Computed values

crystal & system & method & remark & result \\
\hline
F on O's site in amorphous InGaZnO4 (cooled at 270 K/ps) & at an O site originally bonded to Ga at 1.89 Å, Zn at 2.04 Å, Zn at 2.04 Å, Zn at 2.10 Å, Fermi level at the conduction band minimum, against ½F2 and ½O2 & HSE06 & a learned potential made the glass; not checked against measurements; one site in one model; may include the glass's own relaxation; includes a lasting rearrangement of the glass & E^f (q = -1) 0.18 eV \\
SiOH adsorbed on the Ru(10-11) surface & - & optB88-vdW//rev-vdW-DF2 & the same calculation in rev-vdW-DF2 missed its lab check & formation energy taking H2O(g), SiH4(g) and H2(g) as reference states -3.16 eV \\
Cl on O's site in amorphous In-Ga-Zn oxide (In:Ga:Zn = 10:1:1) & at an O site originally bonded to Ga at 1.84 Å, In at 2.04 Å, In at 2.14 Å, Fermi level at the conduction band minimum, against ½Cl2 and ½O2 & DD-PBE0 & a learned potential made the glass; not checked against measurements; one site in one model; includes a lasting rearrangement of the glass & E^f (q = +1) 1.68 eV \\
F at an interstitial site in amorphous In-Ga-Zn oxide (In:Ga:Zn = 2:3:1 at. ratio) & site occupied as fluoride at defect charge -1, F sitting 2.06 and 2.27 Å from two Ga cations and 2.16 Å from one In, electron chemical potential at the CBM, ½F2 reference state & HISS & a learned potential made the glass; not checked against measurements; one site in one model & E^f (q = -1) -3.93 eV \\
Ta(CH3)2* on Si-terminated TaSi2(10-12) & - & rev-vdW-DF2 & this method missed its lab check & formation energy relative to Ta(s), CH4(g) and H2(g) 1.01 eV \\
tmm adsorbed on Cu(111) & tmm: trimethylenemethane & r2SCAN+rVV10//rev-vdW-DF2 & the same calculation in rev-vdW-DF2 missed its lab check & ΔEf [CH4(g)/H2(g) reference] 4.17 eV \\
CH2CCHC on the Ni/Si-terminated NiSi(010) surface (b < a < c setting) & - & optB88-vdW//rev-vdW-DF2 & the same calculation in rev-vdW-DF2 missed its lab check & ΔEf [CH4(g)/H2(g) reference] 4.21 eV \\
CH2CH2CH2C adsorbed on Ir(111) & - & optB88-vdW//rev-vdW-DF2 & the same calculation in rev-vdW-DF2 missed its lab check & ΔEf [CH4(g)/H2(g) reference] 2.26 eV \\
MoO(OH)F2 adsorbed on the Mo(110) surface & - & rev-vdW-DF2 & this method missed its lab check & formation energy (reference phases: Mo(s), HF(g), H2O(g), H2(g)) -4.18 eV \\
interstitial oxygen in amorphous gallium zinc oxide (Ga:Zn = 1:1) & at a site where it rests at charge 0 as a peroxide ion, with O bonded to Ga at 1.94 Å, Zn at 2.05 Å, Zn at 2.06 Å, and O bonded to Zn at 1.95 Å, Zn at 2.33 Å, Zn at 2.41 Å, Fermi level at the conduction band minimum, against ½O2 & DD-PBE0 & a learned potential made the glass; not checked against measurements, and a related check on crystals missed; one site in one model & E^f (q = 0) 1.06 eV; E^f (q = -2) -2.65 eV \\
O-site F in amorphous Ga-Zn mixed oxide ([Ga]:[Zn] = 1:2) & EF = EC, relative to ½F2 and ½O2, O site with Zn neighbors at 1.95, 1.97, 2.00 and 2.02 Å in the pristine host & HSE06 & a learned potential made the glass; not checked against measurements; one site in one model; includes a lasting rearrangement of the glass & E^f (q = -1) 0.76 eV \\
C2 adsorbed on Si-terminated CoSi2(111) precovered with 8.1 O per nm² & simulation cell of 1.12 nm² in the surface plane & optB88-vdW//rev-vdW-DF2 & the same calculation in rev-vdW-DF2 missed its lab check on clean surfaces; the surface itself rearranges; the layer rearranges into a lower form than its reference; an adsorbed state may be short-lived; the layer has a lower arrangement that the search missed; the search may have missed a lower arrangement of the layer; may include a further rebuilding of the surface & ΔEf [CH4(g)/H2(g) reference] 3.69 eV; coverage-induced change in adsorption energy from the clean surface (positive if weaker) -0.36 eV \\